formula; case; method; remark; back bonds broken per computational cell
initially bare bixbyite In2O3(111), after adsorbing 0.6 HCl per nm²; 1.78 nm² cell; r²SCAN+rVV10; -; 0.0
hydroxylated m-HfO₂(001) (7.6 bridging OH/nm²) after adsorption of 0.9 HF/nm²; 1.05 nm² cell; r²SCAN+rVV10; -; 0.0
initially bare InP(110), after adsorbing 2.7 F per nm²; 1.47 nm² cell; r²SCAN+rVV10; a rebuilt layer, which a real surface needn't reach; 4
silicon (100)-(2×1) with a single hydrogen on each dimer atom, after 6.8 H per nm² are replaced by fluorine; 1.18 nm² cell; r²SCAN+rVV10; -; 0.0